Calculated properties

[DFT-r2SCAN] Nb4SiC3 (P63/mmc): shear modulus = 136 GPa, Young's modulus = 345 GPa
[r2SCAN+rVV10] SiAsS (P-1): shear modulus = 13 GPa, Young's modulus = 34 GPa
[DFT-r2SCAN] β-nickel sulphide: shear modulus = 65 GPa, Young's modulus = 150 GPa
[DFT-r2SCAN] ScMn2GaGe (I4mm): shear modulus = 42 GPa, Young's modulus = 109 GPa
[DFT-r2SCAN] Fe6UO12 (R-3): shear modulus = 70 GPa, Young's modulus = 187 GPa
[r2SCAN+rVV10] FeIn2O5H (P3m1): shear modulus = 45 GPa, Young's modulus = 124 GPa
[DFT-r2SCAN] olivine lithium magnesium orthophosphate: shear modulus = 66 GPa, Young's modulus = 161 GPa
[DFT-r2SCAN] ScZr4Ti3Fe16 (P3m1): shear modulus = 83 GPa, Young's modulus = 208 GPa
[DFT-r2SCAN] NiCoThLa10Sb11 (P1): shear modulus = 35 GPa, Young's modulus = 88 GPa
[r2SCAN+rVV10] phosphorus dioxide fluoride (P21): shear modulus = 19 GPa, Young's modulus = 45 GPa
[DFT-r2SCAN] InVRh2 (Fm-3m): shear modulus = 70 GPa, Young's modulus = 186 GPa
[DFT-r2SCAN] Co10FeB3 (Fm-3m): shear modulus = 85 GPa, Young's modulus = 226 GPa
[DFT-PBEsol] Ba13Nb6Mo10O48 (C2): shear modulus = 110 GPa, Young's modulus = 277 GPa
[DFT-PBEsol] Au2Bi2YEuCeCaO12 (P1): shear modulus = 37 GPa, Young's modulus = 99 GPa
[r2SCAN+U] CdCuYAs2 (P3m1): shear modulus = 30 GPa, Young's modulus = 76 GPa
[r2SCAN+U] V3Li2O5 (P41): shear modulus = 98 GPa, Young's modulus = 245 GPa
[r2SCAN+U] gamma-lithium iron dioxide: shear modulus = 90 GPa, Young's modulus = 223 GPa
[DFT-r2SCAN] CoV2H6 (Immm): shear modulus = 60 GPa, Young's modulus = 155 GPa
[DFT-r2SCAN] GaNi5Mn2 (I4/mmm): shear modulus = 86 GPa, Young's modulus = 221 GPa
[DFT-r2SCAN] Cr3TaSe8 (P63/mmc): shear modulus = 17 GPa, Young's modulus = 42 GPa
[DFT-r2SCAN] Be3As4Se (P-4m2): shear modulus = 57 GPa, Young's modulus = 138 GPa
[DFT-r2SCAN] TiIr3 (R-3m): shear modulus = 102 GPa, Young's modulus = 276 GPa
[DFT-r2SCAN] Ti2FeCoLa4Ge2N6 (P-4m2): shear modulus = 63 GPa, Young's modulus = 158 GPa
[DFT-r2SCAN] wurtzite copper monoiodide (P63mc): shear modulus = 16 GPa, Young's modulus = 42 GPa
[DFT-r2SCAN] AgSbSe (P21/c): shear modulus = 19 GPa, Young's modulus = 48 GPa
[DFT-r2SCAN] Co3Mn2VB3 (Pmma): shear modulus = 166 GPa, Young's modulus = 406 GPa
[DFT-r2SCAN] Ga4Cu3Cr3V9SiC4 (R3): shear modulus = 128 GPa, Young's modulus = 314 GPa
[DFT-r2SCAN] OsSr3LiO6 (R-3c): shear modulus = 57 GPa, Young's modulus = 146 GPa
[DFT-PBEsol] FeCr2P3 (Pnma): shear modulus = 144 GPa, Young's modulus = 352 GPa
[DFT-r2SCAN] VNbO5 (Cm): shear modulus = 45 GPa, Young's modulus = 120 GPa
[r2SCAN+rVV10] AlInAg2Te4 (I-4): shear modulus = 15 GPa, Young's modulus = 41 GPa
[r2SCAN+rVV10] HfPb2O4 (Pbam): shear modulus = 18 GPa, Young's modulus = 48 GPa